DFT results

According to PET-MAD-S 1.6 (machine-learned potential), MgCdB4 (space group Fmmm) has a formation energy from the elements of 0.13 eV per atom.

At the DFT-r2SCAN level, RuGe2 (space group P4/mmm) shows a formation energy from the elements of -0.15 eV per atom.

At the DFT-r2SCAN level, Bi2ScS4I (space group C2/m) shows a formation energy from the elements of -1.01 eV per atom.

According to PET-OMat-S (machine-learned potential), Ca2FeN2 (space group C2/m) (remark: not the ground state) has a formation energy from the elements of -0.78 eV per atom.

According to DFT (LDA), InAlTe2 (space group Pnma) has a formation energy from the elements of -0.27 eV per atom.

According to r2SCAN+rVV10, Nb2Ag (space group Fmmm) has a formation energy from the elements of 0.09 eV per atom.

According to DFT-PBEsol, HfNbCSi (space group P-3m1) has a formation energy from the elements of -0.76 eV per atom.

At the DFT-PBEsol level, Na2ZnGeTe4 (space group I-4) (remark: doubtful: it relaxed to a cell whose proportions differ from the given one's by over 8%) shows a formation energy from the elements of -0.43 eV per atom.

At the GAM level, BaLiZnAl (space group R3m) shows a formation energy from the elements of 0.26 eV per atom.

At the DFT-r2SCAN level, TbRu2CP (space group Cmcm) (remark: doubtful: it includes the strain energy of another functional's geometry) shows a formation energy from the elements of -0.81 eV per atom.

At the DFT-PBEsol level, MnBO3 (space group R-3c) shows a formation energy from the elements of -2.05 eV per atom.

At the vdW-DF level, Ba2HfNbSe6 (space group P4/mmm) (remark: doubtful: it includes the strain energy of another functional's geometry) shows a formation energy from the elements of -1.49 eV per atom.